{"compound": "CuInSeS", "space_group": "I212121", "system": "superlattice period 1 + 1", "method": "PBEsol", "ΔE_f [eV atom⁻¹]": -0.46}
{"compound": "Nb2SeS", "space_group": "Pmm2", "system": "3 + 3 superlattice", "method": "r2SCAN", "cell volume per atom [Å^3/atom]": 16.7}
{"compound": "ZrWSe4", "space_group": "Cm", "method": "r²SCAN+rVV10", "remark": "doubtful: it includes the strain energy of another functional's geometry", "ΔE_f [eV atom⁻¹]": -0.90}
{"compound": "ordered Ta0.5Nb0.5Ir3", "space_group": "P-6m2", "system": "superlattice period 1 + 1", "method": "HSE12", "mean density of states in a window of roughly ±0.4 eV centred on E_F [states/eV per atom]": 0.237}
{"compound": "CuRu4", "space_group": "C2/m", "method": "OFR2", "remark": "doubtful: it includes the strain energy of another functional's geometry", "ΔE_f [eV atom⁻¹]": 0.20}
{"compound": "TaRhCu", "space_group": "I4mm", "method": "PBEsol", "mean density of states in a window of roughly ±0.4 eV centred on E_F [states/eV per atom]": 0.711}
{"compound": "YLuGe2", "space_group": "Pmma", "system": "1 + 1 superlattice", "method": "HSE06", "theoretical bandgap [eV]": 0.00}
{"compound": "SrNi2Ge", "space_group": "Pmmn", "method": "PBEsol", "cell volume per atom [Å^3/atom]": 18.7}
{"compound": "1T-VSeS", "system": "superlattice period 1 + 1", "method": "rev-vdW-DF2", "cell volume per atom [Å^3/atom]": 18.1}
{"compound": "Sc2GaS", "space_group": "P63/mmc", "method": "PBEsol+SOC", "theoretical bandgap [eV]": 0.00}
{"compound": "Ti2PSe2", "system": "sheet", "method": "r²SCAN+D3(BJ)", "theoretical bandgap [eV]": 0.00}
{"compound": "Au2MnRhS4", "space_group": "P2", "system": "superlattice period 1 + 1", "method": "MACE-MPA-0 (machine-learned potential)", "G_Hill [GPa]": 24.67, "Young's modulus (Voigt–Reuss–Hill average) [GPa]": 65.42, "highest zone-center phonon frequency of the computed cell [cm^-1]": 345.4, "Poisson's ratio (Voigt–Reuss–Hill average)": 0.326, "polycrystalline longitudinal elastic wave velocity v_l [km s⁻¹]": 3.565, "transverse sound velocity v_t of the polycrystalline aggregate [km s⁻¹]": 1.812}